Computed values

Within MGGAC, WGe5C6 (C222) is found to have a DOS near EF (about ±0.4 eV) of 0.324 states/eV per atom.